Simulation summary

formula & space group & system & theory & remark & result \\
\hline
interstitial Cl in amorphous In-Zn oxide (In:Zn = 1:3) & - & at a site where it rests at charge -1 as a chloride ion, with Cl bonded to Zn at 2.40 Å, Zn at 2.40 Å, Zn at 2.41 Å, Zn at 2.61 Å, Fermi level at the conduction band minimum, against ½Cl2 & HISS & a learned potential made the glass; not checked against measurements; one site in one model & E$_{form}$, charge state -1 -0.65 eV \\
amorphous Si$_{52}$N$_{56}$H$_{16}$ (a model of Si-rich SiN:H at 13 at.% H concentration) & - & reaction Si-N + NH3 → Si-NH2 + H-N of one molecule with one Si-N bond, at one 1.71 Å bond picked as typical, with the attacked Si bonded to 1 H and 3 N, and the leaving N to 3 Si at angles of 115° and 118° to the bond & rev-vdW-DF2 on r²SCAN+rVV10 geometries & the same calculation in r2SCAN+rVV10 missed its lab check on reaction energies; the glass is a bond-switching model; other bonds change too; the attacked bond doesn't fully break; includes a lasting rearrangement of the glass & reaction energy ΔE referenced to the isolated molecule and the bare glass, negative if favorable 1.50 eV \\
gaseous BF2(PMe3) & - & name: difluoro(trimethylphosphine)boron & ωB97M-V//ωB97X-D3(BJ) & not checked against measurements & adiabatic ionization energy (AIE) 4.77 eV \\
removal of one neutral hydrogen atom from gaseous ZrHF⁻ to leave ZrF⁻ & - & - & ωB97M-V//ωB97X-D3(BJ) & not checked against measurements & dissociation energy D_0 3.00 eV \\
CH$_{3}$NHCHCH$_{2}$(a) → CH$_{3}$NHCCH$_{2}$(a) + H(a) on CoSi(100)-Co/Si & - & - & RPBE//rev-vdW-DF2 & not checked against measurements & energy of reaction with all species adsorbed separately 0.40 eV \\
HfO$_{2}$ in the amorphous state & - & one N2 molecule, at one cell's bottleneck, centred 1.35 Å from the nearest atom of the undisturbed glass, closest contact N to O 2.12 Å & transition-state theory on r²SCAN+rVV10 & not checked against measurements; a learned potential made the glass; bonds of the glass change; for the intact gas, which may also react with the glass; the gas reacts beyond the saddle; a lower path may be missing; uncertain by an order of magnitude or more; a real film may be far more permeable & log_10 of the 25 °C dilute-gas permeability through that cell, expressed in mol s⁻¹ m⁻¹ Pa⁻¹ -121.8; log_10 of the 200 °C dilute-gas permeability through that cell, expressed in mol s⁻¹ m⁻¹ Pa⁻¹ -82.7; log_10 of the 400 °C dilute-gas permeability through that cell, expressed in mol s⁻¹ m⁻¹ Pa⁻¹ -62.9 \\
an O vacancy with added H near the interface of amorphous Al2O3 on amorphous InGaZn4O7 & - & 2.2 Å into the amorphous InGaZn4O7 from interface 1 & DFT (r2SCAN) & one site in one model; the glass itself may hold the carrier; the passivant doesn't stay bonded at the defect; includes a wider rearrangement of the stack; its depth differs with its charge; the same calculation in HSE06 missed its lab check & +3/+1 CTL referenced to the VBM of amorphous InGaZn$_{4}$O$_{7}$ 0.84 eV \\
Ru(0001) with a (2×2) overlayer of 0.25 ML O in hcp hollow sites & - & reaction aniline → NHPh* + H* (by N-H scission, with the H going to the surface's O), 1.01 nm² cell & optB88-vdW//r²SCAN+rVV10 & r2SCAN+rVV10 missed its lab check on barriers; the saddle may be that of another motion & barrier height measured from the adsorbed state 0.99 eV; TS energy relative to separated reactants -0.65 eV \\
rutile polymorph of TiO$_{2}$ & - & (100) film at +2% biaxial strain, space group Pnn2, the ideal rutile cell's axes & r²SCAN+rVV10 & not checked against measurements; functionals disagree on how polar it is; undoped rutile TiO2 comes out much too soft & mean Ti polar displacement along the a axis 0.000 Å; mean polar displacement Δ_Ti along b 0.000 Å; mean polar off-centring of titanium along the c axis 0.077 Å \\
Si(111), with one H on each top Si atom & - & surface Si atom (bonded to 3 Si, and to O of the adsorbate; level with the adsorbate-free surface's top heavy atom) beside reacted acetic acid (turned into C2H5O2 (with H from the slab, on Si)), coverage 0.87 per nm² & r²SCAN on r²SCAN+rVV10 geometries & other products may be lower & Q$_{Bader}$ of Si (ground state) 0.88 e; Bader charge of Si with the core hole (hole charge included) -0.33 e \\
an O vacancy with 2 Al in place of 2 Hf beside it near the interface of amorphous HfO2 on amorphous InGa3Zn2O8 & - & 0.2 Å into the amorphous HfO2 from interface 1 & hybrid DFT (HSE06) & one site in one model & spin-only total magnetic moment of the supercell, charge state 0 0.00 μB \\
CHOH on the Si-terminated PtSi(011) surface (axes b < a < c) & - & - & RPBE//rev-vdW-DF2 & the same calculation in rev-vdW-DF2 missed its lab check & formation energy (gas-phase references: CH$_{4}$, H$_{2}$O, H$_{2}$) 2.10 eV \\
cubic rocksalt (B1) AlN with 29.2% scandium substitution on the cation sublattice & - & stress-free, one quasi-random Al34Sc14N48 cell & r²SCAN+rVV10 & - & unit-cell parameter a 4.191 Å \\
cluster of 6 iridium atoms on a silanized, (101)-oriented α-cristobalite SiO$_{2}$ substrate with 2.4 trimethylsilyloxy and 2.4 OH groups per square nanometre & - & lowest form found, unreacted with the surface & r²SCAN+rVV10 & this method missed its lab check; may include a change of the surface itself; an atom lies within the surface; rests on an intact structure that is metastable against reacting with the surface & average adatom–adatom binding energy per atom of the cluster, isolated-adatom reference (positive = attractive) 2.51 eV; reaction energy for cluster(N) → cluster(N−1) + isolated adatom, all adsorbed 3.91 eV; excess energy per atom relative to the bulk metal 3.22 eV; E$_{bind}$ per atom, free-atom reference (positive = stable) 4.36 eV; ΔE of fission into supported clusters of size 4 and 2 4.78 eV; ΔE of fission into supported clusters of size 3 and 3 4.26 eV \\
aqueous conversion of [Ca(SO4)(H2O)5] (distorted pentagonal bipyramidal, singlet, ligand bound by 2 sulfuryl O) to [Ca(SO4)(H2O)6] (capped trigonal prismatic, singlet, ligand bound by 1 sulfuryl O) & - & balanced by liquid water; ligand, in any protonation state: sulfate & r²SCAN-D4/SMD//B3LYP-D4 with no outer waters & not checked against measurements & standard free energy change ΔG° at 25 °C 4.1 kJ mol⁻¹ \\
the reaction RuCl(CO)* → RuCl* + CO* on Ru/Si-terminated CsCl-type RuSi(110) & - & - & RPBE//rev-vdW-DF2 & - & forward barrier E$_{a}$,fwd, referenced to the adsorbed reactant 0.98 eV \\
GaAl7N8 & Cm & C on Ga's site, an ordered alloy & hybrid DFT (HSE06) & a charge may not be stable; this method missed its lab check on levels & emission FWHM at 300 K for hole capture in charge state 0 0.82 eV \\
In$_{3}$Zr & No. 139 & r2SCAN structure & LAK & - & specific Sharvin conductance, (001) plane 0.227 ×10¹⁵ S/m²; specific Sharvin conductance, (100) plane 0.362 ×10¹⁵ S/m²; specific Sharvin conductance, (110) plane 0.367 ×10¹⁵ S/m²; specific Sharvin conductance, (101) plane 0.358 ×10¹⁵ S/m²; specific Sharvin conductance, (111) plane 0.364 ×10¹⁵ S/m² \\
the 180° domain wall on (11-20) in wurtzite Al0.500Sc0.250Y0.250N & - & the armchair inversion boundary, one random arrangement of 240 sites & HSE06 on r²SCAN+rVV10 geometries & not checked against measurements & σ$_{DW}$ 160 mJ/m²; mean DW migration barrier, planar wall, per step 126 mJ/m² \\
a-Si$_{3}$N$_{4}$ with 4.3 NH$_{2}$/nm² and 4.3 NH/nm² & - & surface Si atom (bonded to 3 N, and to O of the adsorbate; 1.4 Å below the adsorbate-free surface's top heavy atom) beside reacted MeSO3H (split into CH3O3S (on Si) and H (on N)), coverage 0.86 per nm² & PBEsol ΔSCF on r²SCAN+rVV10 geometries & its lab check passed, but had no case like this; one small patch, and a learned potential made the glass; the surface is metastable, as it has a lower form; other products may be lower & Si 2p3/2 core-electron binding energy (CEBE) from the adsorbate-free substrate's vacuum level on a scale anchored to one measured line 106.12 eV; E$_{B}$(Si 2p3/2) − E$_{B}$(substrate Si 2p3/2) 1.01 eV \\
gas-phase negative ion formation via e⁻ + ReO$_{2}$Cl → ReO$_{2}$ + Cl⁻ & - & - & CCSD(T)//ωB97X-D3(BJ) & not checked against measurements; some of this molecule's thresholds have a large triples correction & 0 K thermochemical limit for the reaction 1.24 eV \\
Al solute at the Cu(111)∥BLG coincidence-lattice interface & - & most stable site, one solute atom per 0.66 nm², matched at 12:13 surface cells, rotated by 16.1°, graphene strained by -1.5% and -1.5% & r²SCAN+rVV10 & an idealized interface, with no sites tried inside the graphene & distance between the aluminum solute and its closest copper neighbor 2.52 Å; distance between the aluminum solute and its closest carbon neighbor 3.27 Å; Bader charge of the aluminum solute 1.46 e; Voronoi polyhedral volume of the Al solute atom 14.7 Å^3 \\
amorphous mixed oxide of indium, gallium and zinc in the atomic proportions 3:1:2 & - & O atom (bonded to 2 In and 2 Zn at 1.96 to 2.14 Å), defect-free, quenched sample 5 & r²SCAN with semicore states & such values missed their lab check; a learned potential made the glass & ¹⁷O quadrupolar coupling constant C_Q -2.27 MHz \\
gas-phase ion-pair formation e⁻ + GeCp(OH) → GeCp⁺ + OH⁻ + e⁻ & - & - & CCSD(T)//ωB97X-D3(BJ) & not checked against measurements & 0 K thermochemical limit for the reaction 7.63 eV \\